First-principles data

According to at 0 K, r2SCAN+rVV10, NaAlSnSe4 (I-4) has a largest clamped electro-optic coefficient of 4.94 pm/V, a largest product of refractive index cubed and clamped Pockels coefficient of 59.3 pm/V and a maximum clamped electro-optic figure of merit n³r/ε (ε along the field) of 7.51 pm/V.